Relaxed structures from a DFT study of these cases:
- ZrCl4 adsorbed on a full inhibitor layer of aniline (bound by aniline → C6H6N* + ½ H2; 4.5 per nm²) on bare TiN(100)
- the reaction [C6H6N]* + ZrCl4 → Cl* + [C6H6N]ZrCl3 at a full inhibitor layer of aniline (bound by aniline → C6H6N* + ½ H2; 4.5 per nm²) on bare TiN(100)
- the reaction ZrCl4 → ZrCl3* + Cl* at a full inhibitor layer of aniline (bound by aniline → C6H6N* + ½ H2; 4.5 per nm²) on bare TiN(100)
- ZrCl4 adsorbed on a full inhibitor layer of aniline (bound by aniline → C6H6N* + ½ H2; 4.5 per nm²), less one molecule per cell, on bare TiN(100)
- the reaction ZrCl4 → ZrCl3* + Cl* at a full inhibitor layer of aniline (bound by aniline → C6H6N* + ½ H2; 4.5 per nm²), less one molecule per cell, on bare TiN(100)
- the reaction [C6H6N]* + ZrCl4 → Cl* + [C6H6N]ZrCl3 at a full inhibitor layer of aniline (bound by aniline → C6H6N* + ½ H2; 4.5 per nm²), less one molecule per cell, on bare TiN(100)

They can include metastable forms and reference structures, such as a clean host or a free molecule. Learned potentials proposed many of the starting structures, and made any amorphous part.

A slab (C42Cl4H42N87Ti80Zr), relaxed in r2SCAN+rVV10 with the first 80 atoms held:
256
Lattice="13.3585 0 0 0 13.3585 0 0 0 25" pbc="T T F"
N 0 0 6
N 6.679 0 6
Ti 4.676 0.668 6
Ti 11.355 0.668 6
N 2.672 1.336 6
N 9.351 1.336 6
Ti 0.668 2.004 6
Ti 7.347 2.004 6
N 5.343 2.672 6
N 12.023 2.672 6
Ti 3.34 3.34 6
Ti 10.019 3.34 6
N 1.336 4.008 6
N 8.015 4.008 6
Ti 6.011 4.676 6
Ti 12.691 4.676 6
N 4.008 5.343 6
N 10.687 5.343 6
Ti 2.004 6.011 6
Ti 8.683 6.011 6
N 0 6.679 6
N 6.679 6.679 6
Ti 4.676 7.347 6
Ti 11.355 7.347 6
N 2.672 8.015 6
N 9.351 8.015 6
Ti 0.668 8.683 6
Ti 7.347 8.683 6
N 5.343 9.351 6
N 12.023 9.351 6
Ti 3.34 10.019 6
Ti 10.019 10.019 6
N 1.336 10.687 6
N 8.015 10.687 6
Ti 6.011 11.355 6
Ti 12.691 11.355 6
N 4.008 12.023 6
N 10.687 12.023 6
Ti 2.004 12.691 6
Ti 8.683 12.691 6
Ti 0 0 8.112
Ti 6.679 0 8.112
N 4.676 0.668 8.112
N 11.355 0.668 8.112
Ti 2.672 1.336 8.112
Ti 9.351 1.336 8.112
N 0.668 2.004 8.112
N 7.347 2.004 8.112
Ti 5.343 2.672 8.112
Ti 12.023 2.672 8.112
N 3.34 3.34 8.112
N 10.019 3.34 8.112
Ti 1.336 4.008 8.112
Ti 8.015 4.008 8.112
N 6.011 4.676 8.112
N 12.691 4.676 8.112
Ti 4.008 5.343 8.112
Ti 10.687 5.343 8.112
N 2.004 6.011 8.112
N 8.683 6.011 8.112
Ti 0 6.679 8.112
Ti 6.679 6.679 8.112
N 4.676 7.347 8.112
N 11.355 7.347 8.112
Ti 2.672 8.015 8.112
Ti 9.351 8.015 8.112
N 0.668 8.683 8.112
N 7.347 8.683 8.112
Ti 5.343 9.351 8.112
Ti 12.023 9.351 8.112
N 3.34 10.019 8.112
N 10.019 10.019 8.112
Ti 1.336 10.687 8.112
Ti 8.015 10.687 8.112
N 6.011 11.355 8.112
N 12.691 11.355 8.112
Ti 4.008 12.023 8.112
Ti 10.687 12.023 8.112
N 2.004 12.691 8.112
N 8.683 12.691 8.112
Ti 11.378 0.637 10.216
Ti 4.698 0.653 10.22
N 2.681 1.328 10.239
N 9.357 1.333 10.235
Ti 0.684 2.022 10.214
Ti 7.349 2 10.23
N 5.34 2.677 10.235
N 12.019 2.679 10.238
Ti 3.316 3.348 10.215
Ti 9.987 3.357 10.22
N 1.341 4.006 10.243
Ti 6.061 4.685 10.227
Ti 12.732 4.694 10.211
N 4.007 5.341 10.241
N 10.688 5.347 10.249
Ti 1.959 6 10.211
Ti 8.644 6 10.219
Ti 4.701 7.329 10.207
Ti 11.381 7.348 10.234
N 2.67 8.009 10.234
Ti 0.645 8.691 10.244
Ti 7.354 8.67 10.231
N 5.339 9.355 10.237
Ti 3.311 10.033 10.207
Ti 12.716 11.347 10.241
Ti 6.048 11.367 10.237
N 4.007 12.023 10.242
N 10.684 12.022 10.248
Ti 1.965 12.685 10.219
Ti 8.645 12.678 10.225
N 0.003 0.006 10.26
N 6.676 0.005 10.254
N 8.018 3.999 10.257
N 6.677 6.682 10.256
N 13.355 6.687 10.258
N 9.362 8.019 10.263
N 12.015 9.359 10.26
N 1.336 10.683 10.255
N 8.021 10.672 10.271
Ti 10.028 10.05 10.398
Ti 2.666 1.345 12.245
Ti 9.339 1.362 12.217
Ti 5.36 2.66 12.217
Ti 12.042 2.666 12.215
Ti 3.996 5.343 12.226
Ti 10.683 5.329 12.237
Ti 2.66 8.021 12.214
Ti 9.338 7.981 12.25
Ti 5.333 9.333 12.214
Ti 4.013 12.029 12.234
N 4.657 0.67 12.329
N 11.364 0.718 12.265
N 0.684 2.019 12.286
N 7.351 2.004 12.339
N 3.371 3.335 12.312
N 5.999 4.671 12.328
N 12.688 4.668 12.32
N 2.021 6.011 12.317
N 8.692 6.015 12.338
N 4.63 7.346 12.3
N 11.34 7.324 12.337
N 0.699 8.672 12.325
N 7.333 8.662 12.346
Ti 12.063 9.343 12.345
N 3.363 10.007 12.318
N 12.704 11.381 12.326
Ti 10.678 12.1 12.32
N 2.017 12.703 12.318
N 8.655 12.702 12.273
Ti 0.011 0.012 12.436
N 10.035 3.332 12.356
Ti 7.983 10.658 12.415
N 5.992 11.351 12.356
Ti 1.38 3.988 12.528
Ti 13.347 6.618 12.526
Ti 6.624 6.658 12.495
Ti 1.395 10.705 12.533
Ti 6.66 13.344 12.53
Ti 8.045 4 12.562
N 10.031 10.031 12.563
H 3.226 1.929 14.348
N 6.632 0.134 14.508
N 1.447 3.941 14.464
N 8.014 4.093 14.521
N 0.01 6.591 14.494
N 6.385 6.772 14.47
H 2.891 8.446 14.457
N 1.526 10.774 14.477
H 5.001 4.44 14.566
H 11.686 4.491 14.645
H 8.901 8.047 14.573
H 5.102 11.281 14.613
Cl 13.331 0.22 14.748
H 7.579 4.991 14.739
N 7.932 10.55 14.664
Cl 10.346 12.778 14.691
H 7.215 0.918 14.802
H 9.445 1.855 14.753
H 0.989 4.776 14.83
H 0.675 7.306 14.792
H 6.806 7.645 14.769
Cl 12.233 9.219 14.796
H 1.093 11.648 14.79
Zr 10.15 10.414 14.864
H 7.513 11.433 14.955
C 2.604 1.953 15.244
C 2.47 8.739 15.419
C 1.732 3.035 15.454
C 5.019 5.008 15.492
C 5.7 6.24 15.542
C 1.799 9.971 15.545
C 11.788 5.067 15.562
C 12.643 6.182 15.593
C 8.711 8.442 15.572
C 5.184 11.823 15.551
C 5.966 12.995 15.608
C 9.034 2.221 15.689
C 8.292 3.415 15.681
C 7.978 9.65 15.729
H 3.466 0.163 16.026
C 2.815 1 16.227
H 3.196 6.97 16.371
H 9.604 6.717 16.498
C 2.713 7.927 16.516
H 4.005 3.479 16.589
C 4.481 4.448 16.645
H 4.05 10.371 16.633
C 1.154 3.166 16.731
H 10.606 3.699 16.694
C 11.193 4.602 16.728
C 9.047 7.632 16.665
C 4.6 11.299 16.697
C 12.795 6.85 16.827
C 5.736 6.904 16.784
H 6.192 7.882 16.833
C 1.394 10.351 16.844
C 6.089 0.275 16.86
H 9.949 0.671 16.859
H 6.662 1.192 16.927
C 9.349 1.572 16.876
C 7.872 3.92 16.931
H 0.51 4.015 16.93
H 0.061 7.73 16.87
H 7.315 4.847 16.964
C 7.59 9.996 17.044
H 0.86 11.288 16.963
Cl 10.728 10.804 17.201
H 7.088 10.939 17.21
C 2.191 1.114 17.463
C 1.378 2.217 17.711
C 2.333 8.335 17.79
C 4.576 5.097 17.871
C 11.377 5.254 17.941
C 5.203 6.337 17.927
C 8.657 8.006 17.933
C 1.671 9.554 17.939
C 4.741 11.935 17.924
C 12.173 6.396 17.975
C 5.485 13.111 17.991
C 8.922 2.084 18.096
C 8.179 3.262 18.108
C 7.917 9.182 18.107
H 2.353 0.358 18.222
H 2.524 7.696 18.642
H 0.9 2.334 18.678
H 4.161 4.638 18.76
H 10.908 4.869 18.838
H 8.922 7.39 18.782
H 4.277 11.517 18.809
H 5.596 0.277 18.934
H 5.269 6.88 18.864
H 12.321 6.938 18.902
H 1.348 9.879 18.922
H 9.171 1.572 19.017
H 7.837 3.683 19.048
H 7.619 9.488 19.103

A slab (C42Cl4H42N87Ti80Zr), relaxed in r2SCAN+rVV10 with the first 80 atoms held:
256
Lattice="13.3585 0 0 0 13.3585 0 0 0 25" pbc="T T F"
N 0 0 6
N 6.679 0 6
Ti 4.676 0.668 6
Ti 11.355 0.668 6
N 2.672 1.336 6
N 9.351 1.336 6
Ti 0.668 2.004 6
Ti 7.347 2.004 6
N 5.343 2.672 6
N 12.023 2.672 6
Ti 3.34 3.34 6
Ti 10.019 3.34 6
N 1.336 4.008 6
N 8.015 4.008 6
Ti 6.011 4.676 6
Ti 12.691 4.676 6
N 4.008 5.343 6
N 10.687 5.343 6
Ti 2.004 6.011 6
Ti 8.683 6.011 6
N 0 6.679 6
N 6.679 6.679 6
Ti 4.676 7.347 6
Ti 11.355 7.347 6
N 2.672 8.015 6
N 9.351 8.015 6
Ti 0.668 8.683 6
Ti 7.347 8.683 6
N 5.343 9.351 6
N 12.023 9.351 6
Ti 3.34 10.019 6
Ti 10.019 10.019 6
N 1.336 10.687 6
N 8.015 10.687 6
Ti 6.011 11.355 6
Ti 12.691 11.355 6
N 4.008 12.023 6
N 10.687 12.023 6
Ti 2.004 12.691 6
Ti 8.683 12.691 6
Ti 0 0 8.112
Ti 6.679 0 8.112
N 4.676 0.668 8.112
N 11.355 0.668 8.112
Ti 2.672 1.336 8.112
Ti 9.351 1.336 8.112
N 0.668 2.004 8.112
N 7.347 2.004 8.112
Ti 5.343 2.672 8.112
Ti 12.023 2.672 8.112
N 3.34 3.34 8.112
N 10.019 3.34 8.112
Ti 1.336 4.008 8.112
Ti 8.015 4.008 8.112
N 6.011 4.676 8.112
N 12.691 4.676 8.112
Ti 4.008 5.343 8.112
Ti 10.687 5.343 8.112
N 2.004 6.011 8.112
N 8.683 6.011 8.112
Ti 0 6.679 8.112
Ti 6.679 6.679 8.112
N 4.676 7.347 8.112
N 11.355 7.347 8.112
Ti 2.672 8.015 8.112
Ti 9.351 8.015 8.112
N 0.668 8.683 8.112
N 7.347 8.683 8.112
Ti 5.343 9.351 8.112
Ti 12.023 9.351 8.112
N 3.34 10.019 8.112
N 10.019 10.019 8.112
Ti 1.336 10.687 8.112
Ti 8.015 10.687 8.112
N 6.011 11.355 8.112
N 12.691 11.355 8.112
Ti 4.008 12.023 8.112
Ti 10.687 12.023 8.112
N 2.004 12.691 8.112
N 8.683 12.691 8.112
Ti 11.378 0.636 10.217
Ti 4.698 0.653 10.221
N 2.681 1.328 10.239
N 9.357 1.334 10.236
Ti 0.684 2.021 10.214
Ti 7.349 2.001 10.231
N 5.34 2.677 10.236
N 12.018 2.678 10.239
Ti 3.316 3.349 10.216
Ti 9.987 3.357 10.221
N 1.341 4.006 10.243
Ti 6.06 4.685 10.226
Ti 12.732 4.695 10.211
N 4.007 5.341 10.242
Ti 1.959 6 10.212
Ti 8.645 6.001 10.22
Ti 4.701 7.33 10.208
Ti 11.38 7.347 10.235
N 2.67 8.009 10.235
Ti 0.645 8.691 10.244
Ti 7.353 8.669 10.233
N 5.339 9.355 10.238
Ti 3.312 10.032 10.208
Ti 12.715 11.347 10.24
Ti 6.047 11.368 10.238
N 4.007 12.023 10.242
N 10.685 12.021 10.249
Ti 1.967 12.684 10.219
Ti 8.646 12.678 10.226
N 0.004 0.006 10.26
N 6.677 0.005 10.253
N 8.017 3.999 10.256
N 10.688 5.347 10.251
N 6.678 6.681 10.256
N 13.356 6.687 10.258
N 9.361 8.019 10.263
N 12.015 9.359 10.26
N 1.336 10.683 10.254
N 8.021 10.672 10.271
Ti 10.028 10.05 10.396
Ti 2.666 1.344 12.243
Ti 9.337 1.361 12.218
Ti 5.36 2.66 12.217
Ti 12.042 2.664 12.215
Ti 3.997 5.344 12.227
Ti 10.684 5.329 12.239
Ti 2.658 8.021 12.215
Ti 9.335 7.98 12.25
Ti 5.335 9.33 12.215
Ti 4.015 12.028 12.235
N 4.657 0.67 12.329
N 11.364 0.718 12.265
N 0.684 2.019 12.285
N 7.351 2.004 12.338
N 3.37 3.334 12.312
N 5.999 4.671 12.327
N 12.688 4.667 12.318
N 2.02 6.01 12.317
N 8.691 6.015 12.338
N 4.631 7.347 12.3
N 11.34 7.324 12.337
N 0.698 8.672 12.325
N 7.333 8.661 12.346
Ti 12.066 9.34 12.344
N 3.364 10.007 12.317
N 12.705 11.381 12.327
Ti 10.682 12.098 12.321
N 2.017 12.703 12.318
N 8.655 12.703 12.276
Ti 0.013 0.012 12.436
N 10.035 3.332 12.356
Ti 7.981 10.663 12.413
N 5.993 11.351 12.356
Ti 1.379 3.987 12.529
Ti 13.347 6.618 12.524
Ti 6.624 6.657 12.495
Ti 1.394 10.706 12.531
Ti 6.659 13.347 12.53
Ti 8.044 4 12.561
N 10.031 10.03 12.563
H 3.216 1.922 14.36
N 6.63 0.137 14.509
N 1.444 3.945 14.465
N 8.009 4.091 14.521
N 0.011 6.591 14.493
N 6.387 6.771 14.47
H 2.906 8.454 14.455
N 1.522 10.771 14.476
H 4.995 4.442 14.572
H 11.679 4.495 14.64
H 8.903 8.058 14.584
H 5.084 11.293 14.613
Cl 13.342 0.227 14.748
H 7.571 4.986 14.74
N 7.93 10.558 14.664
Cl 10.358 12.778 14.693
H 7.215 0.918 14.803
H 9.442 1.852 14.75
H 0.982 4.781 14.823
H 0.676 7.304 14.793
H 6.811 7.643 14.768
Cl 12.228 9.216 14.797
H 1.086 11.642 14.79
Zr 10.149 10.415 14.864
H 7.514 11.444 14.951
C 2.601 1.962 15.261
C 2.473 8.738 15.414
C 1.731 3.048 15.462
C 5.018 5.012 15.497
C 5.701 6.242 15.543
C 1.795 9.965 15.542
C 11.781 5.072 15.557
C 12.641 6.184 15.59
C 8.705 8.453 15.582
C 5.171 11.834 15.551
C 5.96 13.001 15.608
C 9.03 2.218 15.687
C 8.287 3.411 15.68
C 7.972 9.663 15.733
H 3.463 0.18 16.059
C 2.815 1.02 16.254
H 3.203 6.968 16.363
H 9.589 6.728 16.515
C 2.716 7.922 16.51
H 4.002 3.487 16.599
H 4.03 10.388 16.634
C 1.157 3.193 16.74
H 10.592 3.707 16.687
C 4.481 4.455 16.652
C 11.182 4.608 16.722
C 9.034 7.645 16.678
C 4.587 11.312 16.698
C 12.792 6.85 16.825
C 5.739 6.909 16.784
H 6.196 7.888 16.83
C 1.382 10.338 16.84
C 6.089 0.279 16.861
H 9.948 0.668 16.855
H 6.666 1.193 16.927
C 9.349 1.569 16.874
C 7.868 3.914 16.932
H 0.514 4.044 16.932
H 0.062 7.728 16.87
H 7.308 4.84 16.967
C 7.58 10.012 17.044
H 0.841 11.271 16.961
Cl 10.727 10.803 17.205
H 7.078 10.957 17.206
C 2.195 1.147 17.49
C 1.381 2.252 17.729
C 2.328 8.323 17.783
C 4.579 5.106 17.877
C 11.367 5.258 17.936
C 5.208 6.346 17.929
C 8.641 8.024 17.943
C 1.659 9.538 17.934
C 4.735 11.945 17.926
C 12.167 6.398 17.972
C 5.486 13.117 17.993
C 8.922 2.079 18.095
C 8.178 3.257 18.108
C 7.903 9.202 18.111
H 2.357 0.399 18.256
H 2.517 7.681 18.634
H 0.906 2.38 18.695
H 4.166 4.649 18.768
H 10.895 4.875 18.833
H 8.902 7.41 18.796
H 4.273 11.527 18.812
H 5.605 0.279 18.937
H 5.277 6.89 18.865
H 12.316 6.939 18.9
H 1.33 9.858 18.917
H 9.173 1.567 19.015
H 7.838 3.677 19.049
H 7.601 9.51 19.106

A slab (C42H42N87Ti80), relaxed in r2SCAN+rVV10 with the first 80 atoms held:
251
Lattice="13.3585 0 0 0 13.3585 0 0 0 27.5" pbc="T T F"
N 0 0 6
N 6.679 0 6
Ti 4.676 0.668 6
Ti 11.355 0.668 6
N 2.672 1.336 6
N 9.351 1.336 6
Ti 0.668 2.004 6
Ti 7.347 2.004 6
N 5.343 2.672 6
N 12.023 2.672 6
Ti 3.34 3.34 6
Ti 10.019 3.34 6
N 1.336 4.008 6
N 8.015 4.008 6
Ti 6.011 4.676 6
Ti 12.691 4.676 6
N 4.008 5.343 6
N 10.687 5.343 6
Ti 2.004 6.011 6
Ti 8.683 6.011 6
N 0 6.679 6
N 6.679 6.679 6
Ti 4.676 7.347 6
Ti 11.355 7.347 6
N 2.672 8.015 6
N 9.351 8.015 6
Ti 0.668 8.683 6
Ti 7.347 8.683 6
N 5.343 9.351 6
N 12.023 9.351 6
Ti 3.34 10.019 6
Ti 10.019 10.019 6
N 1.336 10.687 6
N 8.015 10.687 6
Ti 6.011 11.355 6
Ti 12.691 11.355 6
N 4.008 12.023 6
N 10.687 12.023 6
Ti 2.004 12.691 6
Ti 8.683 12.691 6
Ti 0 0 8.112
Ti 6.679 0 8.112
N 4.676 0.668 8.112
N 11.355 0.668 8.112
Ti 2.672 1.336 8.112
Ti 9.351 1.336 8.112
N 0.668 2.004 8.112
N 7.347 2.004 8.112
Ti 5.343 2.672 8.112
Ti 12.023 2.672 8.112
N 3.34 3.34 8.112
N 10.019 3.34 8.112
Ti 1.336 4.008 8.112
Ti 8.015 4.008 8.112
N 6.011 4.676 8.112
N 12.691 4.676 8.112
Ti 4.008 5.343 8.112
Ti 10.687 5.343 8.112
N 2.004 6.011 8.112
N 8.683 6.011 8.112
Ti 0 6.679 8.112
Ti 6.679 6.679 8.112
N 4.676 7.347 8.112
N 11.355 7.347 8.112
Ti 2.672 8.015 8.112
Ti 9.351 8.015 8.112
N 0.668 8.683 8.112
N 7.347 8.683 8.112
Ti 5.343 9.351 8.112
Ti 12.023 9.351 8.112
N 3.34 10.019 8.112
N 10.019 10.019 8.112
Ti 1.336 10.687 8.112
Ti 8.015 10.687 8.112
N 6.011 11.355 8.112
N 12.691 11.355 8.112
Ti 4.008 12.023 8.112
Ti 10.687 12.023 8.112
N 2.004 12.691 8.112
N 8.683 12.691 8.112
N 0.003 0.005 10.247
N 6.678 0.003 10.242
Ti 4.652 0.636 10.224
Ti 11.34 0.653 10.239
N 2.67 1.331 10.241
N 9.352 1.332 10.246
Ti 0.686 2.03 10.219
Ti 7.368 2.023 10.215
N 5.34 2.672 10.242
N 12.018 2.676 10.239
Ti 3.318 3.352 10.222
Ti 9.994 3.356 10.229
Ti 6.049 4.698 10.219
Ti 12.722 4.693 10.22
N 4.006 5.348 10.237
N 10.683 5.349 10.237
Ti 1.958 6.001 10.23
Ti 8.638 6.002 10.217
Ti 4.698 7.342 10.232
Ti 11.384 7.335 10.223
N 2.681 8.015 10.243
N 9.355 8.012 10.243
Ti 0.68 8.684 10.236
Ti 7.341 8.68 10.233
N 12.018 9.35 10.243
Ti 9.994 10.049 10.219
Ti 3.327 10.061 10.238
Ti 6.024 11.334 10.225
Ti 12.716 11.342 10.227
N 10.697 12.019 10.238
Ti 2.009 12.665 10.23
Ti 8.684 12.668 10.226
N 1.337 4.009 10.254
N 8.015 4.007 10.255
N -0.001 6.689 10.261
N 6.676 6.688 10.263
N 5.334 9.35 10.251
N 1.337 10.682 10.26
N 8.011 10.68 10.254
N 4.014 12.021 10.265
Ti 5.352 2.668 12.212
Ti 12.035 2.669 12.217
Ti 4.005 5.344 12.224
Ti 10.668 5.36 12.237
Ti 2.671 8.021 12.232
Ti 9.344 8.028 12.219
Ti 12.034 9.351 12.236
Ti 6.682 13.351 12.227
Ti 13.342 13.357 12.231
N 4.677 0.701 12.337
Ti 2.656 1.347 12.25
Ti 9.36 1.341 12.266
N 0.659 1.995 12.321
N 7.34 1.972 12.301
N 3.358 3.341 12.339
N 10.029 3.35 12.331
N 6 4.672 12.327
N 12.669 4.673 12.311
N 8.694 6.021 12.332
N 4.659 7.349 12.35
N 11.328 7.356 12.33
N 0.663 8.685 12.329
N 7.349 8.677 12.34
Ti 5.364 9.352 12.263
N 3.349 10.015 12.34
N 10.03 10.005 12.306
N 6.039 11.342 12.309
N 12.689 11.356 12.34
Ti 10.684 12.009 12.285
N 1.991 12.702 12.347
N 8.678 12.703 12.328
N 11.363 0.675 12.396
N 2.01 6.018 12.359
Ti 1.365 4.006 12.493
Ti 8.027 3.991 12.493
Ti 6.651 6.663 12.519
Ti 13.311 6.659 12.51
Ti 1.34 10.688 12.537
Ti 8.031 10.704 12.528
Ti 4.021 12.038 12.489
H 2.016 8.114 14.317
H 10.092 12.523 14.308
N 7.855 3.719 14.446
H 11.019 4.99 14.369
N 4.374 12.268 14.449
H 10.201 2.49 14.495
N 1.237 3.922 14.474
H 4.352 5.223 14.457
N 6.671 6.637 14.522
N 13.15 6.682 14.498
H 4.458 9.603 14.524
N 8.256 10.611 14.491
N 1.419 10.698 14.524
H 2.888 1.843 14.57
H 4.433 13.247 14.708
H 7.025 4.189 14.796
H 0.684 4.717 14.797
H 7.504 7.111 14.866
H 0.533 7.243 14.91
H 1.248 11.631 14.889
C 10.404 11.654 14.894
H 7.538 10.087 14.989
C 2.009 1.748 15.217
C 9.481 2.091 15.201
C 9.408 10.705 15.221
C 8.217 2.712 15.298
C 1.131 2.85 15.316
C 11.101 5.595 15.274
C 2.198 8.534 15.303
C 5.043 10.097 15.298
H 12.34 12.472 15.334
C 4.868 5.248 15.412
C 4.996 11.5 15.396
C 12.232 6.41 15.48
C 1.871 9.884 15.524
C 6.057 5.99 15.561
C 11.61 11.709 15.59
H 2.588 13.185 15.958
C 1.88 0.644 16.052
H 10.893 0.756 16.084
C 9.889 1.155 16.143
H 9.309 4.757 16.07
H 2.844 6.659 16.093
H 5.599 8.259 16.22
C 0.136 2.795 16.317
H 3.353 4.036 16.301
C 10.171 5.373 16.281
C 2.636 7.697 16.316
C 5.642 9.335 16.291
C 9.67 9.853 16.313
C 7.375 2.307 16.355
H 12.815 3.637 16.425
H 6.406 2.786 16.464
C 4.275 4.58 16.475
C 5.613 12.094 16.516
H 8.913 9.132 16.606
C 11.859 10.839 16.638
H 5.605 13.176 16.597
C 12.416 6.92 16.785
C 2.05 10.35 16.846
C 6.609 6.022 16.865
C 0.876 0.602 17.014
H 7.529 6.578 17.018
H 13.291 7.531 16.984
C 10.863 9.931 17.005
C 0.015 1.692 17.143
H 1.84 11.391 17.06
C 9.049 0.762 17.174
H 12.799 10.868 17.173
C 7.79 1.355 17.27
C 6.249 9.937 17.386
C 10.363 5.905 17.549
C 6.234 11.327 17.484
C 2.796 8.18 17.607
C 4.839 4.631 17.744
H 0.774 13.11 17.676
C 11.511 6.656 17.795
H 11.031 9.263 17.839
H 9.372 0.02 17.893
H 12.594 1.679 17.897
C 6.011 5.364 17.924
C 2.504 9.521 17.855
H 7.124 1.079 18.081
H 6.708 9.332 18.159
H 9.648 5.706 18.338
H 6.711 11.817 18.326
H 3.151 7.528 18.395
H 4.374 4.113 18.573
H 11.699 7.051 18.788
H 6.47 5.419 18.905
H 2.64 9.929 18.85
